Calculated properties

| compound | symmetry | system | theory | remark | highest zone-center phonon frequency [cm-1] |
|---|---|---|---|---|---|
| Cs2NaIrCl6 | Fm-3m | +1.6% uniaxial deformation along [110], cell otherwise fixed | r²SCAN | without LO-TO splitting | 323 |
| Y2AlInBr8 | P-1 | - | rVV10 | without LO-TO splitting | 206 |
| NbO | Pm-3m | +3% biaxial strain in the (110) plane, other dimensions held | PBEsol | without LO-TO splitting | 443 |
| Li2SiO3 (lithium metasilicate) | Cc | - | SevenNet-l3i5 (machine-learned potential) | without LO-TO splitting | 987 |